Simulation summary

reaction Ti(N(CH3)2)2(Cp)* → Ti(N(CH3)2)2* + (Cp)* on Al-terminated Al3Ti(110)
functional: rev-vdW-DF2
remark: this method puts whole depositions too far uphill
reaction energy for separately adsorbed reactants and products: 0.51 eV

reaction Pt(MeCp)(CH3)2* → Pt(MeCp)(CH3)* + CH3* on Pt(111)
functional: optB88-vdW//rev-vdW-DF2
remark: this method puts whole depositions too far uphill
reaction energy for separately adsorbed reactants and products: -0.26 eV

I atom transfer from adsorbed AlI$_3$ to the Al-terminated θ-CuAl$_2$(001) surface, leaving AlI$_2$*
functional: optB88-vdW//rev-vdW-DF2
remark: this method puts whole depositions too far uphill
reaction energy for separately adsorbed reactants and products: -0.10 eV

reaction MeCpH* → (MeCp)* + H* on Ir(211), MeCpH: 1-methylcyclopentadiene
functional: optB88-vdW//rev-vdW-DF2
remark: not checked against measurements
reaction energy for separately adsorbed reactants and products: -0.22 eV

Ru(0001) with 8.9 F/nm² on the terrace, etch step *RuF4 + *F → RuF5(g) (the Ru is an adatom, and takes F from the terrace), periodic surface cell, 1.01 nm² in area
functional: r2SCAN+rVV10
remark: not checked against measurements; the open-shell product is less sure
ΔE$_{rxn}$ (to separated products): 3.71 eV
product desorption energy: 3.78 eV

reaction CH$_2$C(CH$_2$)NH$_2$(a) → CH$_2$C(CH$_2$)NH(a) + H(a) on δ-Ni$_2$Si(100), Ni termination, b < a < c axis convention
functional: rev-vdW-DF2
remark: not checked against measurements
reaction energy for separately adsorbed reactants and products: 0.51 eV

amorphous SiO$_2$ with a methylated surface, used as a model of SiOCH, having 2.8 Si-CH$_3$ and 1.4 OH per square nanometer, reaction O-H* + SiPh(OMe)3 → O-SiPh(OMe)2* + MeOH (SiPh(OMe)3 = trimethoxy(phenyl)silane), 1.45 nm² of surface per supercell
functional: HSE06-D3(BJ)//r2SCAN+rVV10
remark: not checked against measurements; one patch of a glass that a learned potential made; the slab may have a lower form
reaction energy from the separated reactants to the adsorbed products: -1.15 eV
reaction energy between isolated reactants and isolated products: -0.73 eV
reaction energy from the separated reactants to the separated products, with the surface annealed: -0.93 eV
desorption energy of the gaseous by-product: 0.43 eV

CH$_3$I(ads) → CH$_3$(ads) + I(ads) on Si-terminated tetragonal MoSi$_2$(112)
functional: optB88-vdW//rev-vdW-DF2
remark: not checked against measurements
reaction energy for separately adsorbed reactants and products: -2.12 eV

bare Cu(111), reaction [C4H9S]* + Ru(tmm)(CO)3 → [C4H9S]Ru(tmm)(CO)2* + CO (Ru(tmm)(CO)3 = tricarbonyl(trimethylenemethane)ruthenium) at a full inhibitor layer of butanethiol (bound by BuSH → C4H9S* + ½ H2; 6.1 per nm²), less one molecule per cell,, 1.48 nm² cell
functional: optB88-vdW//r2SCAN+rVV10
remark: not checked against measurements
reaction energy from the separated reactants to the adsorbed products: 1.35 eV
reaction energy between isolated reactants and isolated products: 1.77 eV

the reaction NH2N* → NHN* + H* on Mo(321)
functional: rev-vdW-DF2
remark: not checked against measurements
reaction energy for separately adsorbed reactants and products: -0.56 eV

Si(100)-(2×1), with one H on each dimer atom, etch step (*Ge)(*Si)(*SiH)SiH + HCl(g) → (*Ge)(*SiH)SiHCl + *SiH (HCl breaking the Si-Si back bond; Ge in place of one of the site's Si neighbours), 1.18 nm² cell
functional: r2SCAN+rVV10
remark: not checked against measurements; other bonds change too
reaction energy with the separated reactants as the zero of energy: -0.25 eV

amorphous HfO$_2$ with 6.7 OH/nm², reaction [C2H5O]* + MoCl5 → Cl* + [C2H5O]MoCl4 at a full inhibitor layer of ethanol (bound by EtOH + OH* → C2H5O* + H2O; 5.9 per nm²), less one molecule per cell,, 1.19 nm² of surface per supercell
functional: rev-vdW-DF2//r2SCAN+rVV10
remark: not checked against measurements; one patch of a glass that a learned potential made; the separated products may be too high
reaction energy between isolated reactants and isolated products: -0.85 eV